Relaxed structures from a DFT study of these cases:
- an O vacancy with added 2 H near the interface of amorphous ZrO2 on amorphous SiO2
- an O vacancy near the interface of amorphous ZrO2 on amorphous SiO2

They can include metastable forms and reference structures, such as a clean host or a free molecule. Learned potentials proposed many of the starting structures, and made any amorphous part.

A periodic cell (H2O149Si35Zr40, charge +2), relaxed in r2SCAN:
226
Lattice="11 0 0 0 11 0 0 0 24.5741" pbc="T T T"
O 7.039 3.693 0.121
Zr 8.06 7.367 0.091
Si 8.012 2.381 0.212
Zr 3.29 10.769 0.242
O 0.764 8.691 0.508
O 1.229 3.293 0.565
Zr 4.347 7.59 0.899
O 7.052 1.254 0.959
O 9.324 2.807 1.106
Zr 10.638 4.661 1.162
O 1.599 0.285 1.305
O 6.262 8.012 1.252
Zr 10.791 10.341 1.304
O 9.04 8.722 1.412
O 8.739 5.845 1.464
Zr 7.258 10.069 1.492
O 3.98 0.863 1.901
O 3.348 9.228 1.965
O 9.052 0.133 2.053
Zr 2.253 2.14 2.09
O 0.64 5.933 2.34
O 4.2 3.35 2.501
O 3.456 6.673 2.494
Zr 5.692 1.943 2.705
O 0.232 1.571 3.028
O 7.397 3.024 3.02
O 0.227 9.142 3.01
O 5.829 10.77 2.973
Zr 9.273 1.913 3.148
Zr 7.885 5.01 3.146
O 9.824 4.165 3.262
Zr 1.699 7.688 3.254
O 7.533 9.111 3.337
Zr 9.357 8.293 3.444
O 1.681 3.591 3.452
Zr 3.727 10.452 3.564
Zr 3.937 5.026 3.672
O 5.945 5.465 3.678
O 2.604 1.051 3.998
O 8.331 6.642 4.335
O 8.185 0.604 4.432
Zr 0.374 5.039 4.392
O 10.933 7.155 4.507
O 2.78 8.757 4.6
O 5.419 1.688 4.677
O 2.202 6.009 4.666
Zr 6.702 10.102 4.891
Zr 1.143 2.014 5.037
O 9.994 2.351 5.258
O 4.694 10.218 5.335
O 3.909 3.874 5.393
O 9.231 9.116 5.387
O 7.599 4.399 5.559
O 6.157 8.192 5.572
Zr 6.533 6.196 5.707
O 4.464 6.322 5.66
O 0.308 0.172 5.758
O 1.28 3.881 5.903
Zr 9.24 0.358 6.136
O 10.168 5.326 6.115
Zr 9.863 7.353 6.32
Zr 4.164 8.386 6.262
Zr 4.47 2.165 6.355
Zr 2.792 5.197 6.644
O 2.425 1.577 6.722
Zr 9.062 3.641 6.654
O 7.305 10.631 6.798
O 8.05 6.79 7.111
O 8.394 1.834 7.24
O 0.471 8.194 7.224
Zr 0.909 10.244 7.396
O 2.801 9.632 7.568
O 4.835 0.563 7.749
O 5.93 2.804 7.718
O 3.278 6.978 7.69
O 3.44 3.702 7.99
O 1.222 5.588 8.039
O 9.894 10.511 7.958
O 10.974 3.085 8.11
O 5.123 8.743 8.116
O 5.817 5.783 8.18
Zr 6.827 0.904 8.291
Zr 1.776 2.401 8.574
O 8.767 4.213 8.679
H 4.154 1.453 8.863
Zr 1.646 7.474 8.85
O 1.042 0.54 8.994
Zr 7.804 6.102 9.013
Zr 4.071 10.186 9.174
Zr 5.097 4.001 9.327
O 9.816 6.584 9.307
Zr 10.875 4.707 9.376
Zr 4.884 7.25 9.494
O 3.512 1.419 9.625
O 8.449 1.218 9.751
O 0.463 9.037 9.759
O 6.14 10.493 9.767
O 6.947 7.62 9.939
O 3.179 8.4 9.878
Zr 10.191 10.947 9.955
O 1.492 3.64 10.239
O 3.875 5.587 10.207
O 5.966 2.297 10.318
O 6.838 4.706 10.307
Zr 8.047 3.08 10.5
O 1.071 6.281 10.568
O 9.121 9.382 10.83
Zr 10.445 7.719 11.027
O 9.824 3.889 11.071
Zr 7.099 9.361 11.146
O 10.783 1.216 11.411
O 5.129 8.392 11.407
O 3.856 10.648 11.427
Zr 4.475 1.74 11.611
Zr 2.536 4.918 11.598
H 1.709 1.52 11.8
O 8.96 6.709 12.033
Si 4.18 9.335 12.343
O 7.333 10.962 12.291
O 2.368 1.835 12.46
O 8.209 2.394 12.557
Zr 10.31 2.656 12.69
O 0.396 7.861 12.725
O 5.683 1.848 13.141
Si 7.186 1.251 13.22
O 0.82 4.14 13.226
O 3.413 5.773 13.193
O 7.258 8.238 13.162
O 2.969 8.639 13.156
Si 8.403 7.091 13.479
O 5.214 9.793 13.546
Si 1.838 1.375 14.02
O 0.278 1.653 14.116
O 2.158 10.831 14.107
O 7.76 5.857 14.307
Si 0.077 7.63 14.28
Si 6.133 8.695 14.308
O 9.625 4.073 14.493
Si 4.296 6.03 14.525
O 5.318 7.322 14.506
O 9.476 7.831 14.453
Si 2.379 9.306 14.529
O 7.642 0.927 14.727
Si 0.238 4.581 14.701
O 5.099 4.638 14.77
O 0.423 6.156 14.83
O 2.8 2.226 14.973
O 1 8.679 15.074
Si 8.374 4.777 15.351
O 7.02 9.417 15.455
O 3.448 9.232 15.734
O 7.211 3.816 15.938
O 3.459 6.292 15.905
Si 7.696 10.851 15.935
O 0.662 3.886 16.075
Si 5.586 3.926 16.145
O 4.935 2.46 16.396
Si 3.387 2.005 16.485
O 9.222 10.864 16.489
O 9.148 5.469 16.575
O 3.074 0.494 16.918
O 0.305 1.417 17.082
O 6.815 0.327 17.192
Si 3.372 9.941 17.192
Si 0.895 2.922 17.361
O 5.048 4.835 17.389
Si 4.191 6.229 17.365
O 2.508 2.897 17.513
O 5.307 7.383 17.591
Si 10.008 0.636 17.693
O 4.758 9.906 17.934
O 2.365 9.11 18.139
Si 8.933 5.734 18.16
O 7.599 6.557 18.356
Si 6.184 10.423 18.364
O 9.152 1.801 18.465
O 3.086 6.516 18.511
O 0.184 3.447 18.718
O 10.188 6.574 18.697
Si 6.443 7.563 18.739
O 7.035 9.074 18.667
O 10.364 10.551 18.836
O 8.73 4.342 18.939
Si 2.591 7.911 19.221
Si 9.691 3.103 19.287
O 6.012 0.303 19.681
O 1.201 7.639 19.927
Si 10.671 7.235 20.082
O 5.911 7.184 20.225
Si 9.873 10.188 20.341
O 3.632 8.387 20.384
O 9.847 8.579 20.47
O 8.402 10.754 20.685
Si 7.005 0.522 20.915
O 9.662 2.89 20.902
O 7.197 2.107 21.049
O 10.501 6.144 21.279
Si 4.724 7.566 21.264
O 10.904 10.9 21.37
Si 8.355 2.869 21.867
O 3.972 6.265 21.869
O 6.273 10.976 22.243
O 7.811 4.339 22.255
O 5.393 8.485 22.45
Si 0.419 0.348 22.821
O 0.992 1.879 22.807
Si 10.698 6.576 22.829
O 1.065 7.505 22.777
O 5.195 4.206 22.903
O 2.591 4.115 22.956
Si 3.875 5.143 23.051
Si 6.11 9.724 23.218
O 1.707 10.29 23.154
O 8.551 2.061 23.279
O 9.451 7.456 23.309
Si 6.675 4.619 23.389
Si 1.977 2.815 23.712
Si 1.591 8.679 23.718
O 6.738 6.157 23.805
O 10.81 5.357 23.902
O 10.413 0.054 24.027
O 7.501 9.352 23.974
O 3.176 8.637 24.07
O 3.102 1.807 24.323
O 3.895 5.931 24.462
O 5.26 10.216 24.539

A periodic cell (H2O149Si35Zr40, charge +4), relaxed in HSE06:
226
Lattice="11 0 0 0 11 0 0 0 24.5741" pbc="T T T"
Si 7.918 2.322 0.254
O 7.007 3.713 0.3
Zr 3.225 10.722 0.281
O 0.611 8.645 0.428
O 1.14 3.259 0.559
Zr 4.272 7.548 0.921
O 6.979 1.214 1.032
O 9.242 2.765 1.107
Zr 10.633 4.678 1.091
O 8.778 5.776 1.151
O 6.17 8.057 1.247
O 1.52 0.203 1.35
Zr 10.725 10.255 1.277
O 8.921 8.642 1.434
Zr 7.186 10.017 1.545
O 3.944 0.797 1.921
O 3.336 9.193 2.012
O 9.014 0.069 2.094
Zr 2.207 2.087 2.054
O 0.529 5.941 2.378
O 4.111 3.256 2.513
O 3.345 6.617 2.517
Zr 7.74 4.879 2.619
Zr 5.601 1.88 2.768
O 0.161 1.662 3.013
O 0.144 9.008 2.986
Zr 9.205 1.865 3.118
O 7.329 2.934 3.072
O 5.799 10.748 3.063
O 9.676 4.184 3.156
Zr 1.647 7.626 3.327
O 1.675 3.615 3.425
O 5.827 5.344 3.402
O 7.5 9.098 3.399
Zr 9.293 8.201 3.475
Zr 3.772 4.936 3.645
Zr 3.691 10.415 3.595
O 2.493 0.993 3.91
O 8.146 6.447 3.895
Zr 0.214 5.016 4.348
O 8.162 0.55 4.532
O 10.839 7.107 4.616
O 2.751 8.707 4.63
O 5.257 1.64 4.747
O 2.09 5.952 4.693
Zr 1.061 2.039 4.93
Zr 6.701 10.048 4.97
O 9.827 2.392 5.237
Zr 6.522 6.195 5.244
O 3.732 3.804 5.436
O 4.675 10.117 5.367
O 4.449 6.246 5.541
O 9.089 8.9 5.453
O 0.164 0.207 5.554
O 6.141 8.157 5.614
O 7.078 4.324 5.684
O 1.098 3.861 5.885
O 9.903 5.24 5.975
Zr 9.209 0.456 6.21
Zr 4.176 8.249 6.232
Zr 4.293 2.099 6.396
Zr 8.704 3.702 6.417
O 2.336 1.35 6.498
Zr 9.898 7.338 6.459
Zr 2.646 5.075 6.633
O 7.389 10.607 6.927
O 7.94 6.638 6.979
O 0.281 8.636 7.227
Zr 1.227 10.686 7.155
O 8.308 1.912 7.331
O 2.7 9.357 7.457
O 0.836 6.027 7.585
O 5.807 2.777 7.74
O 4.756 0.538 7.808
O 3.229 6.8 7.75
O 10.418 0.083 8.034
O 3.293 3.657 8.13
O 4.99 8.691 8.162
Zr 6.737 0.927 8.328
O 5.621 5.69 8.447
O 0.593 3.243 8.535
O 8.896 4.277 8.473
Zr 1.556 7.759 8.548
Zr 7.641 6.11 8.885
O 2.108 0.382 9.006
Zr 10.823 4.947 9.016
O 9.643 6.82 9.122
Zr 3.898 10.171 9.066
Zr 5.118 3.843 9.314
Zr 1.992 2.345 9.532
Zr 4.661 7.169 9.548
O 8.551 1.042 9.736
O 6.854 7.698 9.818
O 3.021 8.386 9.875
O 0.362 9.095 9.923
O 5.94 10.63 9.943
Zr 10.264 10.92 9.978
O 6.362 2.227 10.197
Zr 8.352 3.055 10.249
O 7.014 4.557 10.19
O 0.949 6.329 10.208
O 3.94 2.344 10.314
O 3.775 5.531 10.561
O 0.279 1.481 10.75
O 9.998 4.107 10.819
Zr 10.354 7.644 10.9
O 9.039 9.405 10.905
Zr 7.04 9.267 11.056
O 1.709 3.651 11.245
O 5.068 8.31 11.386
O 3.845 10.597 11.363
Zr 5.152 1.211 11.485
O 8.77 6.67 11.762
Zr 2.183 5.573 11.88
O 7.036 0.229 12.166
H 2.99 2.652 12.216
O 8.796 2.273 12.336
Zr 10.94 2.922 12.269
Si 4.138 9.279 12.289
O 0.59 7.065 12.575
O 3.385 1.955 12.774
O 7.203 8.231 13.029
Si 7.655 1.391 13.109
O 6.227 2.307 13.08
O 2.906 8.618 13.066
Si 8.326 7.02 13.249
O 3.347 5.934 13.436
O 0.776 1.657 13.498
O 0.817 4.374 13.495
O 5.186 9.765 13.483
H 5.985 3.077 13.619
Si 2.284 1.44 13.948
O 9.538 7.79 13.991
Si 0.117 7.47 14.107
O 2.535 10.886 14.064
O 7.73 5.837 14.159
Si 6.17 8.716 14.259
Si 2.328 9.349 14.423
O 7.986 0.905 14.581
O 5.37 7.369 14.602
O 0.817 8.84 14.564
Si 4.318 6.097 14.713
O 9.611 4.204 14.783
O 5.062 4.643 14.87
Si 0.182 4.673 14.988
O 0.364 6.274 15.146
O 2.7 2.262 15.235
O 7.179 9.466 15.266
Si 8.282 4.921 15.407
O 3.142 9.099 15.766
Si 7.911 10.842 15.825
O 7.175 3.853 15.925
O 3.582 6.339 16.132
O 0.68 3.945 16.313
Si 5.573 3.912 16.258
O 9.404 10.807 16.432
O 4.949 2.431 16.455
O 8.719 5.874 16.616
Si 3.403 1.976 16.67
O 3.168 0.439 17.026
O 7.002 0.311 17.056
O 0.377 1.411 17.117
Si 3.45 9.87 17.163
O 5.009 9.763 17.42
Si 0.944 2.891 17.533
O 5.062 4.748 17.539
Si 4.314 6.199 17.584
Si 10.093 0.592 17.699
O 2.554 2.847 17.729
O 5.538 7.224 17.768
Si 8.909 5.777 18.228
Si 6.289 10.358 18.153
O 2.632 9.143 18.322
O 9.177 1.716 18.446
O 10.28 6.504 18.63
O 7.147 9.057 18.606
O 8.8 4.247 18.685
O 3.246 6.542 18.735
O 10.414 10.503 18.838
O 0.215 3.307 18.911
O 7.747 6.532 18.989
Si 6.568 7.582 18.961
Si 9.652 3.031 19.286
Si 2.663 7.927 19.39
O 5.972 0.22 19.465
O 1.186 7.685 19.873
Si 10.68 7.214 20.025
Si 9.832 10.14 20.313
O 5.908 7.43 20.418
O 9.808 8.53 20.41
O 8.35 10.726 20.582
O 3.545 8.384 20.674
Si 6.899 0.402 20.775
O 9.43 2.881 20.889
O 7.011 1.983 21.043
O 10.526 6.117 21.217
O 10.807 10.845 21.399
Si 4.687 7.549 21.457
Si 8.136 2.787 21.863
O 4.027 6.144 21.912
O 6.14 10.73 22.027
O 7.62 4.25 22.313
O 1.043 7.52 22.711
O 5.302 8.347 22.748
Si 0.355 0.317 22.825
O 0.935 1.843 22.791
Si 10.708 6.551 22.764
O 2.531 4.057 22.97
O 5.105 4.098 23.121
Si 3.808 5.073 23.121
O 9.413 7.385 23.226
Si 6.033 9.713 23.242
O 1.653 10.278 23.164
O 8.333 2.002 23.294
Si 6.583 4.578 23.514
Si 1.895 2.772 23.717
Si 1.52 8.672 23.696
O 10.889 5.362 23.852
O 6.656 6.115 23.912
O 10.362 0.055 24.05
O 7.448 9.409 23.992
O 3.077 8.63 24.156
O 2.985 1.771 24.408
O 3.769 5.913 24.498
Zr 8.022 7.419 24.546
O 5.195 10.328 24.5

A periodic cell (H2O149Si35Zr40, charge +4), relaxed in HSE06:
226
Lattice="11 0 0 0 11 0 0 0 24.5741" pbc="T T T"
Si 7.899 2.348 0.251
O 6.982 3.735 0.276
Zr 3.198 10.729 0.323
O 0.602 8.659 0.444
O 1.136 3.263 0.592
O 6.956 1.235 1.026
Zr 4.259 7.557 0.952
O 9.216 2.794 1.121
Zr 10.619 4.685 1.093
O 8.764 5.805 1.18
O 6.159 8.05 1.261
Zr 10.7 10.268 1.281
O 1.497 0.221 1.397
O 8.916 8.677 1.418
Zr 7.164 10.034 1.539
O 3.91 0.797 1.974
O 8.998 0.103 2.094
Zr 2.19 2.102 2.103
O 3.292 9.19 2.054
O 0.527 5.949 2.374
O 4.108 3.254 2.532
O 3.342 6.613 2.547
Zr 7.74 4.883 2.646
Zr 5.597 1.88 2.788
O 0.122 9.026 2.99
O 0.163 1.691 3.067
Zr 9.194 1.877 3.142
O 7.324 2.935 3.083
O 5.786 10.745 3.074
O 9.673 4.187 3.169
Zr 1.637 7.653 3.326
O 1.693 3.645 3.443
Zr 9.272 8.194 3.443
O 7.489 9.096 3.376
O 5.83 5.302 3.457
Zr 3.682 10.42 3.635
Zr 3.755 4.928 3.669
O 8.133 6.442 3.937
O 2.514 1.016 4.032
Zr 0.208 5.033 4.339
O 8.157 0.542 4.53
O 10.821 7.124 4.588
O 2.731 8.716 4.648
O 2.072 5.976 4.73
O 5.265 1.635 4.765
Zr 1.037 2.044 4.994
Zr 6.706 10.017 4.975
O 9.822 2.385 5.285
Zr 6.513 6.139 5.292
O 9.043 8.903 5.429
O 4.68 10.103 5.392
O 3.701 3.778 5.459
O 4.441 6.21 5.55
O 0.157 0.194 5.581
O 6.138 8.117 5.599
O 7.182 4.307 5.765
O 1.071 3.878 5.878
O 9.926 5.277 5.978
Zr 9.179 0.461 6.222
Zr 4.167 8.218 6.235
Zr 4.284 2.085 6.403
Zr 9.838 7.336 6.415
Zr 8.801 3.708 6.537
Zr 2.611 5.084 6.634
O 2.239 1.429 6.698
O 7.359 10.605 6.922
O 7.945 6.632 7.037
O 0.261 8.516 7.235
Zr 1.169 10.574 7.172
O 8.272 1.899 7.35
O 2.683 9.291 7.439
O 5.725 2.78 7.738
O 3.221 6.782 7.734
O 0.898 5.834 7.791
O 4.723 0.531 7.859
O 10.341 10.976 8.037
O 3.238 3.627 8.143
O 4.987 8.65 8.152
Zr 6.708 0.931 8.338
O 0.328 3.098 8.371
O 5.603 5.632 8.432
O 8.871 4.234 8.629
Zr 1.538 7.671 8.593
Zr 7.66 6.045 8.925
O 2.096 0.255 8.952
Zr 1.902 2.279 9.131
Zr 3.87 10.123 9.055
Zr 10.917 4.8 9.293
O 9.668 6.661 9.282
Zr 5.018 3.872 9.377
Zr 4.663 7.127 9.534
O 8.508 1.108 9.801
O 6.844 7.626 9.818
O 3.015 8.332 9.877
O 0.328 9.089 9.903
O 6.044 10.537 9.961
Zr 10.212 10.901 9.992
O 6.196 2.205 10.131
Zr 8.203 3.076 10.325
O 6.881 4.574 10.262
O 0.987 6.434 10.301
O 3.737 2.349 10.531
O 3.78 5.454 10.53
O 0.414 1.383 10.559
O 1.377 3.908 10.666
O 9.031 9.377 10.916
Zr 10.35 7.658 10.954
O 9.855 3.865 11.063
Zr 7.055 9.149 11.079
H 3.155 2.455 11.34
O 3.872 10.573 11.258
O 5.039 8.224 11.377
Zr 5.379 1.017 11.569
O 8.742 6.704 11.824
Zr 2.116 5.545 11.862
Zr 0.188 2.68 12.125
O 7.219 0.152 12.221
Si 4.107 9.256 12.207
O 2.114 2.239 12.548
O 7.349 2.596 12.554
O 0.573 7.071 12.613
O 9.649 1.389 12.663
O 2.842 8.737 13.02
Si 8.122 1.178 13.115
O 7.205 8.265 13.083
O 4.469 1.516 13.211
H 7.14 3.311 13.169
Si 8.317 7.052 13.318
O 5.194 9.79 13.345
O 0.739 4.307 13.385
O 3.263 6.002 13.4
Si 2.924 1.506 13.723
O 2.206 0.059 13.893
Si 0.126 7.472 14.15
O 9.539 7.795 14.064
O 7.655 5.898 14.21
Si 6.108 8.768 14.244
Si 2.252 9.522 14.342
O 5.271 7.446 14.554
O 0.818 8.846 14.602
O 7.843 0.949 14.662
O 9.516 4.24 14.721
Si 4.23 6.169 14.689
Si 0.108 4.632 14.879
O 4.988 4.741 14.863
O 2.761 2.276 15.111
O 0.372 6.215 15.112
O 7.052 9.516 15.306
Si 8.239 4.963 15.428
O 3.172 9.347 15.635
O 7.116 3.92 15.936
Si 7.796 10.876 15.89
O 3.5 6.453 16.106
O 0.575 3.839 16.176
Si 5.507 3.978 16.218
O 4.926 2.489 16.449
O 9.301 10.805 16.47
Si 3.376 2.044 16.598
O 8.738 5.889 16.628
O 3.135 0.532 17.05
O 6.91 0.344 17.133
O 0.322 1.372 17.118
Si 3.387 9.958 17.127
Si 0.874 2.878 17.455
O 4.966 4.802 17.502
O 4.914 9.794 17.51
O 2.482 2.921 17.612
Si 4.237 6.256 17.55
Si 10.027 0.588 17.717
O 5.479 7.261 17.755
Si 8.882 5.802 18.243
O 2.515 9.155 18.201
Si 6.202 10.386 18.226
O 9.131 1.735 18.455
O 8.756 4.278 18.717
O 10.245 6.535 18.658
O 3.165 6.588 18.702
O 7.071 9.084 18.653
O 0.17 3.337 18.834
O 10.343 10.508 18.867
O 7.701 6.565 18.963
Si 6.505 7.594 18.956
Si 9.626 3.054 19.273
Si 2.598 7.989 19.328
O 5.909 0.239 19.548
O 1.139 7.771 19.88
Si 10.648 7.252 20.045
O 5.849 7.392 20.412
Si 9.783 10.157 20.35
O 9.755 8.546 20.458
O 3.52 8.448 20.59
O 8.306 10.745 20.642
Si 6.866 0.448 20.828
O 9.447 2.898 20.886
O 7.014 2.033 21.048
O 10.529 6.139 21.228
Si 4.619 7.595 21.422
O 10.787 10.861 21.417
Si 8.155 2.819 21.863
O 3.928 6.219 21.928
O 6.111 10.836 22.115
O 7.647 4.284 22.312
O 1.049 7.524 22.732
O 5.245 8.418 22.696
Si 0.349 0.334 22.836
O 0.941 1.856 22.814
Si 10.711 6.562 22.775
O 2.529 4.073 23.009
O 5.103 4.161 23.056
Si 3.791 5.114 23.118
O 9.423 7.401 23.247
O 1.644 10.29 23.185
O 8.342 2.032 23.298
Si 5.991 9.743 23.259
Si 6.581 4.609 23.487
Si 1.898 2.781 23.748
Si 1.513 8.683 23.713
O 10.879 5.365 23.858
O 6.655 6.147 23.884
O 7.411 9.409 23.991
O 10.355 0.078 24.061
O 3.066 8.643 24.187
O 2.981 1.775 24.444
O 3.787 5.927 24.516
Zr 8.011 7.434 24.54
O 5.173 10.313 24.559

A periodic cell (H2O149Si35Zr40, charge +3, net moment 1 μB), relaxed in HSE06:
226
Lattice="11 0 0 0 11 0 0 0 24.5741" pbc="T T T"
Si 7.963 2.31 0.199
O 7.035 3.688 0.226
Zr 3.251 10.7 0.24
O 0.655 8.627 0.387
O 1.179 3.243 0.521
Zr 4.308 7.526 0.885
O 7.015 1.196 0.96
Zr 10.657 4.655 1.047
O 9.28 2.752 1.059
O 8.8 5.76 1.122
O 6.209 8.029 1.196
Zr 10.757 10.231 1.241
O 1.549 0.19 1.325
O 8.966 8.631 1.38
Zr 7.236 10.003 1.494
O 3.966 0.783 1.876
O 9.053 0.071 2.035
Zr 2.24 2.081 2.032
O 3.377 9.178 1.953
O 0.56 5.92 2.319
O 4.149 3.241 2.468
O 3.395 6.593 2.48
Zr 7.783 4.865 2.613
Zr 5.644 1.863 2.675
O 0.178 8.985 2.943
O 0.202 1.655 3
O 7.37 2.911 3.008
O 5.841 10.719 2.976
Zr 9.24 1.851 3.097
O 9.719 4.157 3.115
Zr 1.68 7.593 3.284
O 7.556 9.084 3.34
O 1.725 3.607 3.384
O 5.874 5.296 3.403
Zr 9.334 8.169 3.443
Zr 3.729 10.403 3.537
Zr 3.804 4.911 3.64
O 2.556 0.997 3.912
O 8.182 6.422 3.881
Zr 0.257 4.996 4.307
O 8.217 0.529 4.471
O 5.329 1.596 4.642
O 2.122 5.944 4.639
O 10.886 7.082 4.566
O 2.778 8.704 4.571
Zr 1.085 2.016 4.923
Zr 6.74 10.031 4.908
O 9.844 2.379 5.238
Zr 6.559 6.146 5.25
O 4.711 10.108 5.294
O 3.743 3.753 5.42
O 9.128 8.836 5.409
O 0.166 0.191 5.509
O 4.488 6.207 5.495
O 6.167 8.128 5.531
O 7.192 4.288 5.687
O 1.121 3.841 5.832
O 9.96 5.233 5.933
Zr 9.207 0.47 6.2
Zr 4.201 8.235 6.164
Zr 4.325 2.008 6.269
Zr 9.933 7.289 6.427
O 2.33 1.326 6.515
Zr 8.803 3.688 6.481
Zr 2.662 5.047 6.651
O 7.402 10.611 6.816
O 7.988 6.617 6.954
Zr 1.237 10.603 7.082
O 0.346 8.548 7.2
O 8.342 1.889 7.397
O 2.757 9.348 7.407
O 5.716 2.715 7.627
O 4.741 0.456 7.693
O 0.917 5.917 7.67
O 3.297 6.801 7.693
O 10.386 10.954 7.973
O 5.05 8.693 8.055
O 3.166 3.8 8.184
Zr 6.677 0.891 8.291
O 0.419 3.111 8.407
O 5.663 5.662 8.405
O 8.911 4.253 8.529
Zr 1.637 7.704 8.541
Zr 7.681 6.041 8.856
O 1.902 0.259 8.993
O 9.726 6.717 9.131
Zr 3.933 10.224 9.057
Zr 10.955 4.825 9.191
Zr 5.065 3.744 9.308
Zr 1.903 2.303 9.431
Zr 4.819 7.257 9.4
O 6.127 10.425 9.679
O 8.62 0.911 9.821
O 6.917 7.625 9.761
O 3.136 8.395 9.803
O 3.842 2.098 9.914
O 0.523 9.014 9.917
Zr 10.531 10.779 9.899
O 6.387 2.144 10.057
O 6.952 4.587 10.248
Zr 8.238 3.128 10.286
O 1.063 6.383 10.251
H 8.174 0.611 10.652
O 3.932 5.481 10.708
O 9.175 9.345 10.728
O 0.328 1.442 10.769
Zr 10.354 7.607 10.849
O 1.412 3.853 10.855
O 9.863 4.191 10.9
Zr 7.111 9.284 10.99
O 5.144 8.357 11.322
O 3.981 10.69 11.253
H 4.532 5.471 11.468
Zr 4.8 1.676 11.705
O 8.809 6.707 11.795
O 7.445 0.027 12.036
Zr 1.981 5.558 11.996
Zr 10.876 2.857 12.181
Si 4.226 9.379 12.194
O 8.81 2.248 12.251
O 3.115 2.129 12.637
O 0.561 7.053 12.593
O 2.953 8.741 12.946
Si 7.638 1.318 13.009
O 6.27 2.159 12.956
O 7.225 8.247 13.016
Si 8.339 7.06 13.273
O 0.849 4.404 13.392
O 3.322 6.02 13.376
O 5.248 9.846 13.414
O 0.609 1.782 13.616
Si 2.188 1.563 13.846
O 2.372 10.979 13.923
Si 0.12 7.483 14.132
O 9.545 7.806 14.056
O 7.719 5.875 14.156
Si 6.181 8.77 14.209
Si 2.343 9.443 14.301
O 8.018 0.874 14.504
O 5.338 7.445 14.541
O 0.875 8.829 14.53
O 9.617 4.212 14.643
Si 4.3 6.173 14.665
O 5.044 4.74 14.811
Si 0.178 4.654 14.91
O 0.397 6.245 15.114
O 2.688 2.285 15.172
Si 8.293 4.899 15.334
O 7.178 9.472 15.258
O 3.205 9.226 15.625
Si 7.927 10.861 15.763
O 7.176 3.871 15.877
Si 5.566 3.94 16.137
O 3.547 6.414 16.078
O 0.653 3.905 16.226
O 4.948 2.461 16.366
O 9.417 10.8 16.394
Si 3.409 2.005 16.585
O 8.824 5.795 16.553
O 7.035 0.337 17.013
O 3.181 0.479 17
O 0.402 1.391 17.087
Si 3.474 9.908 17.071
O 5.052 4.768 17.439
O 5.025 9.8 17.365
Si 0.957 2.882 17.464
Si 4.298 6.207 17.513
Si 10.109 0.581 17.652
O 2.563 2.878 17.655
O 5.505 7.254 17.716
Si 6.311 10.381 18.094
Si 8.937 5.757 18.169
O 2.655 9.114 18.193
O 9.203 1.713 18.405
O 10.296 6.497 18.593
O 7.149 9.066 18.555
O 8.806 4.249 18.695
O 3.232 6.518 18.679
O 0.232 3.321 18.839
O 10.432 10.494 18.798
O 7.747 6.539 18.853
Si 6.569 7.587 18.882
Si 9.681 3.025 19.241
Si 2.678 7.929 19.298
O 6.001 0.23 19.42
O 1.2 7.726 19.808
Si 10.706 7.216 19.977
Si 9.856 10.132 20.272
O 5.939 7.399 20.353
O 9.821 8.521 20.374
O 8.378 10.721 20.546
O 3.579 8.383 20.573
Si 6.928 0.402 20.727
O 9.488 2.855 20.848
O 7.053 1.982 20.999
O 10.571 6.113 21.168
Si 4.708 7.543 21.377
O 10.84 10.827 21.359
Si 8.19 2.773 21.815
O 4.033 6.149 21.854
O 6.17 10.736 21.984
O 7.676 4.238 22.258
Si 10.743 6.535 22.72
O 1.081 7.5 22.668
O 5.321 8.348 22.664
Si 0.39 0.299 22.784
O 0.97 1.826 22.754
O 2.57 4.04 22.929
O 5.146 4.102 23.034
Si 3.842 5.068 23.059
O 1.69 10.259 23.121
O 8.391 1.988 23.243
O 9.451 7.371 23.184
Si 6.056 9.701 23.184
Si 6.625 4.565 23.447
Si 1.934 2.755 23.679
Si 1.559 8.651 23.653
O 10.913 5.34 23.802
O 6.7 6.101 23.844
O 7.469 9.384 23.935
O 10.401 0.031 24.009
O 3.115 8.606 24.108
O 3.021 1.751 24.362
O 3.815 5.898 24.443
O 5.215 10.313 24.441
Zr 8.057 7.401 24.505
